Computed values

| crystal | symmetry | case | method | electron effective mass [m_e] | experimental value |
|---|---|---|---|---|---|
| Ga2AlAs3 | P3m1 | - | DFT-LDA | 0.05 | - |
| anatase titanium(IV) oxide | - | -1% biaxial strain parallel to (110) | RPBE | 0.61 | unstrained TiO2 (anatase, I41/amd): electron mass 1 m_e (smallest effective mass, slightly oxygen-deficient) |